Calculated properties

Al9 Mn8 Si7 in P4mm by r2SCAN -> formation enthalpy -0.28 eV per atom
Al2 Tc1 in I4/mmm by r2SCAN -> formation enthalpy -0.46 eV per atom
double perovskite Sr2MgMoO6 in I4/m by r2SCAN -> formation enthalpy -2.90 eV per atom
F12 Li1 Ni3 in P1 by r2SCAN+U -> formation enthalpy -1.78 eV per atom
Co1 I4 Pt1 in P4_2/mcm by r2SCAN+U+rVV10 -> formation enthalpy -0.11 eV per atom
Mo1 O4 Sr1 in I4_1/amd by r2SCAN -> formation enthalpy -2.73 eV per atom [measured: Mo1 O4 Sr1 (I41/a): formation enthalpy -1561.1 kJ/mol, or -2.6966 eV/atom (298 K)]
GdAuAl3 in P4/nmm by r2SCAN -> formation enthalpy -0.62 eV per atom
Dy2 Mg1 Rh1 in Fm-3m by r2SCAN -> formation enthalpy -0.43 eV per atom